Simulation summary

HfCl4 adsorbed on a full inhibitor layer of 2,2,6,6-tetramethyl-3,5-heptanedione (enol) (bound by Hthd + NH2* → C11H19O2* + NH3; 1.7 per nm²), less one molecule per cell, on a-Si₃N₄ surface bearing 4.3 NH₂ groups and 4.3 NH groups per nm² (1.16 nm² supercell, gas pressure 10 Pa) was studied in transition-state theory on optB88-vdW//r2SCAN+rVV10 (remark: not checked against measurements; one patch of a glass that a learned potential made; the reference layer relaxed to a lower form; the slab has a lower form; with estimated vibrations), where its log10 of the equilibrium site occupancy (fraction of sites) by the intact molecule at 250 °C, neglecting reactions equals 0.0.

Within DFT-PBEsol, the 180° domain boundary on (213̄0) in wurtzite CuI (IDB* model, kink interval 2½ cells, step mechanism: kink motion) (remark: not checked against measurements) is found to have a ΔP across the domain wall of 53.7 μC cm⁻².

Within PBEsol on rescaled r2SCAN geometries, a freestanding nanowire (growth direction [0001], diameter 1 nm) of osmium [P6₃/mmc, no. 194] (periodic cell containing 24 atoms) (remark: not checked against measurements) is found to have a formation energy per atom relative to the parent bulk crystal at 0 K of 1.537 eV per atom and an excess energy per unit nominal surface area at 0 K of 4.40 J m-2.

Within HSE06 on r2SCAN geometries, an O atom (neighbours Ga at 1.93 Å (which has 5 O), Zn at 1.97 Å (4 O), In at 2.18 Å (5 O), In at 2.34 Å (4 O); 4.65 Å from the defect) at an O vacancy holding one H (charge 0; as H on metal; the missing O was bonded to 1 In, 1 Ga and 1 Zn; nearest metals Ga at 1.7 Å, Zn at 1.9 Å, Zn at 2.9 Å, In at 3.1 Å and In at 3.6 Å) in underdense amorphous InGaZnO₄ of density 5.24 g/cm³ (remark: a learned potential made the glass; it may ionize in a larger cell) is found to have an atomic s spin population ρs in the PAW sphere of 0.007 electrons and a p contribution to the atom's net spin in its projector augmented-wave (PAW) sphere of 0.038 electrons.

Si on Hf's site in HfSiO4 [I41/amd] (in its lowest form at each charge) was studied in DFT-r2SCAN (remark: not checked against measurements), where its acceptor ionization energy (-/0) equals 4.33 eV, its linear pressure coefficient of ε(0/-1) − E_VBM equals 90 meV/GPa and its pressure coefficient of EC − ε(0/-1) equals -65 meV/GPa.

tetragonal (P42/nmc) Hf₀.₅Zr₀.₅O₂:Sc with Sc at a cation-site fraction of 6.25% and compensating V_O at an O-site fraction of 1.56% (on a (111) polar-phase template at +2% epitaxial strain, in its own energetically favored orientation, one Hf₁₅Zr₁₅Sc₂O₆₃ quasirandom configuration) was studied in DFT-r2SCAN (remark: the same calculation in r2SCAN+rVV10 missed its lab check; the tetragonal cell is distorted, and is tetragonal only on average), where its average clamped static dielectric constant equals 37.5, its out-of-plane static dielectric constant (constant strain, fourfold axis ~55° from the surface normal) equals 26.4, its ε_min^S (static, smallest principal value) equals 19.8, its middle principal static relative permittivity at fixed strain equals 32.5 and its highest principal component of the static clamped-strain permittivity equals 60.1.

the gas-phase reaction Al(hfac)I2 → Al(hfac)I + I (hfac: hexafluoroacetylacetonate) was studied in ωB97M-V//PBE0-D3(BJ) (remark: not checked against measurements), where its ΔHr(T = 298 K) equals 268.7 kJ/mol.

An O atom (bonded to 2 Si at 1.67 to 1.68 Å and 1 In at 2.34 Å; 5.4 Å from the defect's centre; 2.9 Å into the amorphous SiO2 from the interface) at an O vacancy (charge +2; 1.3 Å into the amorphous InGaZnO4 from the interface) in a stack of SiO₂ on InGaZnO₄ (both amorphous) was studied in PBEsol ΔSCF on HSE06 geometries (remark: atoms' shifts narrowly missed their lab check; one small model of the interface; includes a wider rearrangement of the stack; atoms move off their sites; includes this model's interface dipole), where its final-state shift ΔEFS(O 1s) vs. the mean line inside a-InGaZnO₄ without the defect equals 1.40 eV.

The [001] step on the (110) surface of tungsten silicide (C11b structure, unreconstructed, one layer high, from the vicinal (310) surface with terraces 4.5 Å wide) was studied in LDA on rescaled PBEsol geometries (remark: such dipoles came out smaller than the few measured ones), where its step dipole per period along the edge (positive values lower the work function) equals -0.351 D.

Within HSE06 on r2SCAN+rVV10 geometries, a free-standing (0001) film of 2 cation layers cut from hexagonal (P-3m1) La2O3 (pristine surface, indexed using lattice parameters 3.9, 3.9 and 6.1 Å) (remark: not checked against measurements) is found to have a surface energy per unit area (mean of both faces) of 0.7 J m-2, an energy relative to the bulk hexagonal (P-3m1) phase of 604.8 meV per cation and an abs(E_vac(top face) − E_vac(bottom face)) of 0.00 eV.

Within RPBE on rescaled r2SCAN geometries, a single C atom inserted into amorphous Ta₃₆Si₁₄N₅₀ (in one cell, at the most stable site, with nearby atoms Si 1.78, Si 1.81, Ta 2.12, Ta 2.12 Å away, without zero-point energy) (remark: not checked against measurements; a learned potential made the glass) is found to have a solution energy at the most stable site (per atom, from diamond) of 0.33 eV.

a 5-layer stack of MoS2 in AbA CaC BcB CbC BaB stacking (site order: bottom to top, uppercase = anion) was studied in rev-vdW-DF2 with spin-orbit coupling (remark: not checked against measurements), where its VBM at Γ relative to the vacuum level above equals -5.554 eV, its wavefunction weight on layer 1 from the bottom at the valence band edge Ev equals 16 %, its wavefunction weight on layer 2 from the bottom at the valence band edge Ev equals 43 %, its wavefunction weight on layer 3 from the bottom at the valence band edge Ev equals 28 %, its wavefunction weight on layer 4 from the bottom at the valence band edge Ev equals 11 % and its wavefunction weight on layer 5 from the bottom at the valence band edge Ev equals 2 %.

Within B2GP-PLYP-D3(BJ)//ωB97X-D3(BJ), the gas-phase ion-pair formation e⁻ + NbF5(AsH3) → NbF4(AsH3)⁺ + F⁻ + e⁻ (remark: not checked against measurements) is found to have a thermochemical threshold Eth(0 K) of 9.29 eV.

An Au-on-Al antisite defect in AuAl [P2₁/m, no. 11] (mult. 2, site sym. m, lowest such form obtained, beta = 92°) was studied in PBEsol + dilute-defect thermodynamics (remark: not checked against measurements), where its E_f^eff (300 °C, stoichiometric) equals 0.96 eV, its effective defect formation energy E_f,eff from the local Arrhenius slope of concentration at 300 °C, off-stoichiometric with 0.2 at.% excess Al equals 1.93 eV and its effective defect formation energy E_f,eff from the local Arrhenius slope of concentration at 300 °C, off-stoichiometric with 0.2 at.% excess Au equals -0.01 eV.

An In atom (with a share of the trapped electrons; neighbours O at 2.13, 2.21, 2.29 and 2.36 Å; nearest metal Zn at 2.83 Å; 1.67 Å from the defect) at an O vacancy (charge 0; the missing O was bonded to 2 In and 1 Zn; nearest metals Zn at 1.7 Å, In at 1.7 Å, In at 2.1 Å, In at 3.2 Å and In at 3.4 Å) in indium zinc oxide (amorphous, 1 In per 1 Zn) was studied in HSE06 ΔSCF on r2SCAN geometries (remark: not checked against measurements; a learned potential made the glass), where its XPS chemical shift ΔEb of the In 3d level relative to its mean in the defect-free film equals -0.11 eV.

Within transition-state theory on rev-vdW-DF2//r2SCAN+rVV10, (benzene)(1,3-cyclohexadiene)ruthenium adsorbed on a full inhibitor layer of bis(dimethylamino)dimethylsilane (bound by SiMe2(NMe2)2 + H* → SiC4H12N* + C2H7N; 2.1 per nm²) on a-SiO₂ (4.1 OH/nm²) (1.45 nm² periodic slab model) (remark: not checked against measurements; one patch of a glass that a learned potential made; the slab has a lower form; with estimated vibrations) is found to have an Arrhenius activation energy of molecular desorption at 250 °C of 0.58 eV, a log10(k_des/s⁻¹) for molecular desorption at 150 °C of 11.0 and a log10(k_des/s⁻¹) for molecular desorption at 250 °C of 12.3.

Within r2SCAN+rVV10//rev-vdW-DF2, F loss from Ta(NH₃)F₄* to give Ta(NH₃)F₃* and F* on the N-terminated (101̄1) facet of epsilon-TaN (remark: the same calculation in rev-vdW-DF2 missed its lab check; the barrier may be too low, as DFT didn't follow the whole path) is found to have an ETS − EIS, with the adsorbed reactant as initial state of 0.30 eV.

Within HSE06 on r2SCAN geometries, a single interstitial Al atom in a-Ta₃N₅ (net charge +3, Fermi energy at midgap, cell average over ground-state sites) (remark: not checked against measurements; a learned potential made the glass) is found to have a formation energy with μ_Al set to the energy of an isolated Al atom of -7.57 eV.

Within PW6B95-D3(BJ)//ωB97X-D3(BJ), the gas-phase ligand exchange AlF3 + BH3 → AlHF2 + BH2F (remark: not checked against measurements) is found to have a ΔHr(T = 298 K) of 10.0 kJ/mol.

Within ωB97M-V//PBE0-D3(BJ), the gas-phase reaction [BMe2(vinyl)]2 → 2 BMe2(vinyl) (remark: not checked against measurements; the dimer is a loose pair) is found to have a ΔH_298K of dissociation of 15.4 kJ/mol, a ΔrG (298 K, 1 bar) of -32 kJ/mol, a ΔrG (500 K, 1 bar) of -66 kJ/mol and a ΔrG (700 K, 1 bar) of -101 kJ/mol.

Within PBE0-D3(BJ)//ωB97X-D3(BJ), the polar dissociation of an isolated C₂H₅F molecule to CH₂F⁺ and CH₃⁻ by electron impact (parent molecule: fluoroethane) (remark: not checked against measurements) is found to have a thermochemical threshold Eth(0 K) of 13.06 eV.

the reaction CH3C(O)CC(CH)O* + O* → CH2C(O)CC(CH)O* + OH* on Ir(211) was studied in harmonic transition-state theory on RPBE//rev-vdW-DF2, where its log10 of the forward rate constant in s⁻¹ at 200 °C, per site at unit coverages equals -0.3, its log10 of the forward rate constant in s⁻¹ at 300 °C, per site at unit coverages equals 2.0, its log10 of the forward rate constant in s⁻¹ at 400 °C, per site at unit coverages equals 3.6 and its log10 of the backward rate constant in site⁻¹ s⁻¹ at 300 °C and unit coverages equals 1.4.

A Zn atom (bonded to 4 O at 1.85 to 2.10 Å) in In-Ga-Zn oxide (amorphous, 2:3:1 metal atomic ratio) (defect-free quenched configuration #1) was studied in DFT-r2SCAN (remark: such values missed their lab check; a learned potential made the glass), where its C_Q(⁶⁷Zn) equals -26.4 MHz and its η (EFG) equals 0.71.

nitrogen in-diffusion at Ru(0001) (N areal density 1.7 nm⁻², from the energetically preferred site in the top 2.15 Å to that 2.15–4.3 Å below the surface) was studied in RPBE on rescaled rev-vdW-DF2 geometries, where its overall classical barrier height (ZPE excluded) equals 2.34 eV.

A free-standing (010) slab, 0.31 nm thick, of rhodium monosilicide [Pnma, no. 62] (2 monolayers) was studied in PBEsol on rescaled r2SCAN geometries, where its electronic density of states at the Fermi energy, N(EF) equals 0.617 states/(eV atom).

the aqueous reaction with reactants HF and Si(OH)(GeH₃)(SiH₃)₂ and products SiF(OH)(SiH₃)₂ and GeH₄ (in pure water, 1 M undissociated molecules, continuum solvation only) was studied in r2SCAN-D4/SMD//B3LYP-D4 (remark: checked against only a few measurements; the continuum hydrates HF too weakly), where its ΔG_rxn at 25 °C equals -113.0 kJ/mol.

Within one-shot HSE06 on r2SCAN+rVV10 orbitals and geometries, a free-standing (111) film of 5 cation layers cut from monoclinic (P21/c) Hf0.5Zr0.5O2 (Hf and Zr in alternate planes, with 3 H2O taken up on each face per 49 Å² cell) (remark: not checked against measurements) is found to have an E_form from bulk monoclinic P21/c and free molecular H₂O at 0 K of 28.5 meV per cation.

Within DFT-r2SCAN, an O atom (neighbours Ga at 1.90 Å (which has 5 O), Ga at 2.00 Å (5 O), Ga at 2.09 Å (5 O), Ga at 2.16 Å (4 O); 2.52 Å from the defect) at an O vacancy holding one H (charge 0; as H on metal; the missing O was bonded to 3 Ga; nearest metals Ga at 1.9 Å, Ga at 2.0 Å, Ga at 2.4 Å, Ga at 3.4 Å and Ga at 3.6 Å) in Ga₂O₃ in the amorphous state (remark: a learned potential made the glass; it may ionize in a larger cell; this form is never the stable one in HSE06) is found to have an atomic s spin population ρs in the PAW sphere of 0.008 electrons and a p contribution to the atom's net spin in its projector augmented-wave (PAW) sphere of 0.038 electrons.

Within scalar-relativistic ωB97M-V, the isolated neutral P–Br diatomic system (collision: head-on, energy: CM frame, electronic state: lowest found) (remark: not checked against measurements) is found to have a closest-approach distance at 1000 eV of 0.511 Å and a closest-approach distance at 3000 eV of 0.3357 Å.

Within ωB97X-D3(BJ), gaseous LaOCl⁻ (doublet, anion of: chlorooxolanthanum) is found to have a harmonic vibrational frequency of mode 1 of 3 (ascending order) of 126 cm-1, a harmonic vibrational frequency of mode 2 of 3 (ascending order) of 267 cm-1 and a harmonic vibrational frequency of mode 3 of 3 (ascending order) of 758 cm-1.

Y-O bond breaking by OH⁻(aq) in Y₂O₃ modeled as an YCl₂(H₂O)-OY(OH)₂(H₂O) cluster (microsolvated by 3 additional H2O, c(etchant) = 1 mol/L, bond hydrolysis) was studied in PBE0-D3(BJ)/SMD//B3LYP-D4 (remark: this method missed its lab check; rough, as its top isn't a saddle; the metal has fewer neighbors than in many solids, so may react far more easily than its film; the metal may hold too few waters; ωB97M-V's barriers on metals are below measured ones; forms with a further bridge, which can be much lower, were left out), where its activation free energy at 25 °C (largest rise from the reactants or any earlier minimum) equals 41.8 kJ/mol and its log10(k_Eyring/s⁻¹) per bond at 25 °C with 1 mol/L etchant equals 5.5.

Ca-Hf co-doped wurtzite GaN with 12.5% Ca and 12.5% Hf on the cation sites (stress-free, Ga₃₆Ca₆Hf₆N₄₈ SQS supercell, one configuration) was studied in DFT (LDA) (remark: not checked against measurements), where its ε⊥(0) relative to c at fixed strain equals 10.98 and its static dielectric constant along c at fixed strain equals 12.97.